Calculated properties

crystal & space group & case & theory & work function [eV] \\
\hline
Zr2Ti2N3 & C2/m & (001)-oriented surface, 15.3 Å thick film & r²SCAN & 3.53 \\